Calculated properties

VSn3S8 [Pmm2, orthorhombic]
functional: DFT (PBEsol)
net magnetic moment μ: 0.07 Bohr magnetons per atom

MoTa [Cmmm, orthorhombic]
functional: DFT (PBE)
lowest zone-center optical phonon frequency (negative if imaginary): 167.3 cm⁻¹

Al2MoKF6 [Fm-3m, cubic]
functional: DFT-LDA
largest on-site spin moment: 2.347 μB

MoSe2, freestanding sheet
functional: Stillinger-Weber (force field)
remark: without LO-TO splitting
ω_max(Γ): 403 cm⁻¹

V2Cu3Sb4 [P63/mmc, hexagonal], ε_[1-100] = -0.75%, uniaxial
functional: r2SCAN meta-GGA
V/N: 18.3 Å³ per atom

TaLi7O6 [R3, rhombohedral], under biaxial strain of +1.5% in the (0001) plane
functional: MACE-MPA-0 (machine-learned potential)
elastic strain energy: 2.320 meV per atom
average in-plane normal stress (+ tensile, − compressive): 2.529 GPa

AsTaS4 [Cmmm, orthorhombic]
functional: DFT (PBE)
remark: without LO-TO splitting
ω_max(Γ): 384 cm⁻¹

ordered W0.5Mo0.5O3 [Amm2, orthorhombic]
functional: PBE0@PBE
calculated band gap: 3.71 eV